We ran HSE06 on r²SCAN geometries on an O atom (bonded to 1 In and 2 Ga; 2.71 Å from the defect) at an O vacancy (charge 0; the missing O was bonded to 3 In and 1 Ga; nearest metals Ga at 1.6 Å, In at 2.1 Å, In at 2.6 Å, In at 2.6 Å and Ga at 3.6 Å) in amorphous In-Ga-O with In:Ga = 1:1 (remark: such values missed their lab check; a learned potential made the glass) and found that its quadrupole coupling C_Q of ¹⁷O is 5.10 MHz.

We ran DD-r²SCAN on Rh on Zn's site in wurtzite ZnO in P63mc (in its lowest form at each charge) (remark: not checked against measurements) and found that its lowest principal value of the elastic dipole (positive if it expands the crystal) (charge +1, Fermi level at the valence band top) is 2.9 eV, its middle principal value of the elastic dipole (positive if it expands the crystal) (charge +1, Fermi level at the valence band top) is 10.6 eV and its highest principal value of the elastic dipole (positive if it expands the crystal) (charge +1, Fermi level at the valence band top) is 10.6 eV.

We ran r²SCAN molecular dynamics on the recoil ejection of H from the surface of GaN(0001), with H on three in four of the top Ga atoms (single recoil event of 3.63 eV, outermost H knocked outward at 0° to the surface normal, 1 H-Ga bond to the substrate, 1.05 nm² supercell at 0 K) and found that its rise of the H (at 2.15 fs) is 0.53 Å, its rise of the H (at 4.93 fs) is 1.06 Å, its rise of the H (at 9.04 fs) is 1.58 Å and its rise of the H (at 13.83 fs) is 2.02 Å.

When an I atom (in I2Sb; bonded to Sb; one of 2 alike) of the adsorbed product of the step O-H* + SbI3 → O-SbI2* + HI on hydroxylated α-cristobalite SiO₂(101) (single silanols, 4.9 OH/nm²) (at a coverage of 0.61/nm²) is calculated with r²SCAN ΔSCF on r²SCAN+rVV10 geometries (remark: not checked against measurements; the product may have lower forms; less sure, as electrons probably drifted into a level that the hole pulls down), the core-level I 3d5/2 binding-energy shift (relative to I bonded to Sb in gaseous SbI3) is -0.70 eV and the final-state (screening) part of the I 3d5/2 shift (relative to I bonded to Sb in gaseous SbI3) is -0.45 eV.

When an N vacancy (charge -1; 0.6 Å into the GaN from the interface; nearest its centre are Ga at 1.8 Å, Ga at 1.8 Å and Ga at 1.9 Å) in a stack of SiO₂ on (1-100) GaN is calculated with PBEsol on HSE06 geometries (remark: atoms' shifts narrowly missed their lab check; one small model of the interface), the initial-state N 1s binding-energy shift caused by the defect (one atom 3.3 Å from the defect's centre, the higher in value of 2 sorts there) is -0.62 eV, the initial-state Si 2p binding-energy shift caused by the defect (one atom 3.3 Å from the defect's centre) is -0.45 eV, the initial-state O 1s binding-energy shift caused by the defect (one atom 3.4 Å from the defect's centre) is -0.58 eV and the initial-state N 1s binding-energy shift caused by the defect (one atom 3.4 Å from the defect's centre) is -0.71 eV.

When GaSb (F-43m) with Be on 6.25% of the Ga sites (1.1×10²¹ cm⁻³) (periodic array of neutral dopants, at the undoped r2SCAN+rVV10 lattice, site symmetry -43m) is calculated with r²SCAN (remark: not checked against measurements), the mean nearest-neighbor distance of Be is 2.476 Å, the displacement of Be from the lattice site is 0.00 Å and the mean nearest-neighbor distance of the replaced atom in the undoped host is 2.643 Å.

When solute Os atoms in tungsten carbide in P-6m2 (Δμ_i ≤ 0 and vacancy E_f ≥ 0 as the only bounds on the rich limits, no limits from other compounds) is calculated with PBEsol on r²SCAN geometries (remark: not checked against measurements), the equilibrium activation energy of diffusion as an interstitial, from its most stable site (W-rich) is 11.62 eV and the equilibrium activation energy of diffusion as an interstitial, from its most stable site (C-rich) is 12.12 eV.

We ran ωB97M-V//ωB97X-D3(BJ) on the gas-phase adduct of RuF₅ with HI preceding protonolysis to RuF₄I and HF (total spin 3/2) (remark: not checked against measurements) and found that its enthalpy at 298 K relative to the separated reactants is -80.2 kJ/mol.

We ran r²SCAN+rVV10 on an N atom (bonded to 2 H and C, and to Hf of the surface; donating an H bond to O) of intact adsorbed aniline on fluorinated m-HfO₂(001) with 7.6 bridging F/nm² (at a coverage of 0.95/nm²) (remark: one of several forms of this termination; the surface is metastable, as it has a lower form) and found that its bond length N-H is 1.02 Å, its bond length N-C is 1.44 Å, its bond length N-Hf (to the surface) is 2.39 Å, its hydrogen-bond length from H to its acceptor (donated to O) is 2.25 Å and its height above the adsorbate-free surface's top heavy atom is 1.1 Å.

When the recoil ejection of GaF from the surface of rearranged form of fluorinated β-Ga2O3(010), with terminal F and bridging F (kick along the outward normal to the group GaF as a whole with ligands that it shared with its neighbours, which has 2 Ga-O, 3 Ga-F and 1 F-Ga bonds to the surface and whose Ga lies 1.57 Å below the highest atom, 1.37 nm² cell at 0 K, one trajectory after a recoil of 14.49 eV, the departing fragment being the kicked atoms with any ligands that hung on them, less any that have broken away) is calculated with r²SCAN molecular dynamics, the magnetic moment within the departing fragment's atomic spheres (at 112.87 fs) is 0.00 μB, the magnetic moment within the departing fragment's atomic spheres (at 143.93 fs) is 0.00 μB, the magnetic moment within the departing fragment's atomic spheres (at 164.51 fs) is 0.14 μB, the magnetic moment within the departing fragment's atomic spheres (at 185.03 fs) is 0.00 μB and the magnetic moment within the departing fragment's atomic spheres (at 211.72 fs) is 0.00 μB.

We ran rev-vdW-DF2//r²SCAN+rVV10 on the reaction Sc* + 3 F* + en(g) → Sc vacancy + ScF3(en)(g) (en = ethylenediamine) at a top Sc atom (originally bonded to 5 F) on ScF₃(100) slab at its fivefold-coordinated site (surface unit cell of 1.62 nm²) (remark: not checked against measurements; includes a rearrangement of the surface; the vacancy's form may be peculiar to r2SCAN+rVV10) and found that its overall reaction energy per atom removed is 3.02 eV.

We ran r²SCAN ΔSCF on r²SCAN+rVV10 geometries on a C atom (in C6H7; bonded to 3 H and C) of reacted Pt(MeCp)Me3 (split into C2H6Pt (on Ni and Si), C6H7 (on Ni and Si) and CH3 (on Si)) on clean NiSi(010) surface (indexed in Pnma with b as the shortest axis) (at a coverage of 0.89/nm²) (remark: not checked against measurements; the thin slab distorts; the surface is metastable, as it has a lower form; other products may be lower) and found that its core-level C 1s binding-energy shift (relative to C bonded to 3 H and C in gaseous Pt(MeCp)Me3, after adding the adsorbate-free surface's work function) is -1.14 eV, its initial-state part of the C 1s shift (relative to C bonded to 3 H and C in gaseous Pt(MeCp)Me3, after adding the adsorbate-free surface's work function) is 0.74 eV and its final-state (screening) part of the C 1s shift (relative to C bonded to 3 H and C in gaseous Pt(MeCp)Me3, after adding the adsorbate-free surface's work function) is -1.88 eV.

We ran TASK on r²SCAN+rVV10 geometries on 2H-phase MoSe₂ (P63/mmc) with 1% I-for-Se substitution (dopant concentration 3.2×10²⁰ cm⁻³) (bulk layered host at its undoped r2SCAN+rVV10 lattice constants, regularly spaced neutral dopants, without spin-orbit effects) (remark: not checked against measurements; its carriers are neither clearly free nor bound) and found that its calculated mean energy of the majority-spin impurity band in the gap (above the valence band edge) is 1.15 eV, its calculated bottom of the majority-spin impurity band in the gap (above the valence band edge) is 1.08 eV, its calculated top of the majority-spin impurity band in the gap (above the valence band edge) is 1.22 eV, its filling of the majority-spin impurity band in the gap is 47 %, its share on I of the majority-spin impurity band in the gap is 7 % and its share on I's neighbors of the majority-spin impurity band in the gap is 50 %.

We ran r²SCAN on F on O's site in amorphous In-Ga-Zn oxide (In:Ga:Zn = 3:2:1) (at an O site originally bonded to Ga at 1.98 Å, Ga at 2.11 Å, In at 2.12 Å, In at 2.19 Å) (remark: a learned potential made the glass; not checked against measurements; one site in one model) and found that its Fermi level, counted upwards from the conduction band minimum, at which the ion takes two electrons and parts into a neutral O vacancy and a distant ion (charge +1) is 0.77 eV.

When the vacancy–F complex (V_{Cd}–F_{Te}) in zinc blende cadmium telluride (charge +1, Cs symmetry, atom: the defect's F, with 2 Cd as neighbours) is calculated with r²SCAN (remark: the structure may be metastable in r2SCAN), the bond angle Cd-F-Cd is 140 degrees.

We ran PBEsol on HSE06 geometries on the Sn–S complex (Sn_{Si}–S_{Si}) in diamond cubic silicon (charge +1, spin 1/2, about C3v symmetry, nucleus: Si with 4 Si at 2.36 Å, 5.85 Å from the atom with the most spin, mean of 3 alike) (remark: probably depends on the cell's size) and found that its net spin on the atom (in its Voronoi cell) is 0.005 electrons.

When the reaction Ru(C6H6)* + O* → Ru(cyclo[CCHCHCHCHCH])* + OH* on Ru(10-15) is calculated with harmonic transition-state theory on rev-vdW-DF2 (remark: this method missed its lab check on barriers; an adsorbate's ring lies on the surface, and has nearly left its metal), the log10 of the backward rate constant in s⁻¹ (300 °C, per site at unit coverages) is 1.0.

We ran r²SCAN on a vacancy of O next to a vacancy of O in rhombohedral LaAlO3 in R-3c (charge 0) (remark: such values missed their lab check) and found that its initial-state O 1s binding-energy shift from the perfect crystal (one atom 2.3 Å from the defect's centre) is 0.17 eV, its initial-state O 1s binding-energy shift from the perfect crystal (one atom 2.8 Å from the defect's centre) is 0.10 eV, its initial-state O 1s binding-energy shift from the perfect crystal (mean over 2 atoms 3.0 Å from the defect's centre) is 0.14 eV, its initial-state O 1s binding-energy shift from the perfect crystal (one atom 3.1 Å from the defect's centre) is 0.17 eV, its initial-state O 1s binding-energy shift from the perfect crystal (one atom 3.6 Å from the defect's centre) is 0.18 eV and its initial-state O 1s binding-energy shift from the perfect crystal (one atom 3.7 Å from the defect's centre) is 0.17 eV.

We ran r²SCAN with half a core hole on an O atom (neighbours In at 2.01 Å (which has 6 O), In at 2.05 Å (6 O), In at 2.11 Å (6 O)) in In₂O₃ in the amorphous state (defect-free, melt-quenched sample 7, broadened by 1 eV, energy scale aligned to the experimental peak of ZnO) (remark: such values missed their lab check; a learned potential made the glass) and found that its onset of the O K-edge absorption (where the cross-section reaches 0.25 Mb) is 531.32 eV, its centroid of the O K-edge absorption (over 528 to 548 eV) is 538.58 eV, its peak energy of the O K-edge absorption (1st of 2 peaks) is 533.9 eV and its peak energy of the O K-edge absorption (2nd of 2 peaks) is 539.6 eV.

We ran r²SCAN on a Ga atom (bonded to 4 O; 3.94 Å from the defect) (the lower in shift of 2 such) at an O vacancy (charge +2; the missing O was bonded to 3 Ga; nearest metals Ga at 2.1 Å, Ga at 2.6 Å, Ga at 2.7 Å, Ga at 2.9 Å and Ga at 3.8 Å) in amorphous Ga-Zn oxide (Ga:Zn = 5:1) (remark: not checked against measurements; a learned potential made the glass; includes a lasting rearrangement of the glass; without the cell's charged background, about 0.2 eV higher per unit of positive charge; with the core hole its sign may differ) and found that its initial-state Ga 1s binding-energy shift (relative to its element's mean in the defect-free film) is 0.43 eV and its initial-state Ga 1s binding-energy shift (relative to the same atom without the defect) is 0.36 eV.

We ran HSE on Al-site Ti in wurtzite aluminum nitride in P6₃mc (charge 0, spin 1/2, about Cs symmetry, nucleus: N with 3 Al at 1.87 to 1.88 Å and 1 Ti at 2.06 Å, 2.06 Å from the atom with the most spin) and found that its net p spin on the atom (in its PAW sphere) is 0.002 electrons.

When crystalline AlAs (F-43m) containing 6.25 Te_As impurities per hundred As sites (1.4×10²¹ cm⁻³) (regularly spaced neutral dopants, constrained to the pristine r2SCAN cell, no SO coupling) is calculated with r²SCAN (remark: not checked against measurements), the Fermi level above the conduction band edge (undoped host with as many electrons in rigid bands) is 0.485 eV and the density of states at the Fermi level (undoped host with as many electrons in rigid bands) is 5.2e+21 per eV per cm³.

We ran HSE06-D3(BJ)//r²SCAN+rVV10 on the reaction O-H* + AlMe3 → O-AlMe2* + CH4 (first ligand exchange) on 4H-SiC(0001), with one OH on each top Si atom (0.98 nm² surface cell) (remark: on the hexagonally stacked one of this polytype's two terraces) and found that its calculated gap of the thin slab with its surface states (before the step) is 3.38 eV, its highest occupied level of the slab (before the step, relative to vacuum) is -6.30 eV, its lowest unoccupied level of the slab (before the step, relative to vacuum) is -2.92 eV, its calculated gap of the thin slab with its surface states (at the transition state) is 3.37 eV, its calculated gap of the thin slab with its surface states (after the step, with any gaseous product gone) is 3.27 eV and its highest occupied level of the slab (after the step, with any gaseous product gone, relative to vacuum) is -6.76 eV.

We ran ωB97M-V/C-PCM//B3LYP-D4 on the aqueous cleavage of the Si-O bond of Si(CH3)2(OH)-OH (a cluster model of a low-k organosilicate) by water (3 further explicit waters, in pure water, an alternative to the lowest path found, direct path with no adduct) (remark: this method missed its lab check) and found that its Gibbs energy barrier at 25 °C (largest rise from the reactants or any minimum reached first) is 140.9 kJ/mol.